Computed values

With HSE06-D3(BJ)//r²SCAN+rVV10, we obtain for the etch step (*O)3Si(OH) + HF(g) + HF(g) → (*O)2SiF(OH) + *OH + HF(g) (HF breaking the Si-O back bond, with a second HF as the proton's relay) on amorphous SiO₂ slab with an areal density of 4.1 OH per nm² (at a site where one Si atom starts bonded to O at 1.60, O at 1.63, O at 1.64, O at 1.64 Å, 1.45 nm² cell) (remark: not checked against measurements; a better way to the gas may need less; one patch of a glass that a learned potential made; one site of one small amorphous model; the surface is metastable, as it has a lower form) an E_des of the gaseous product of 0.22 eV.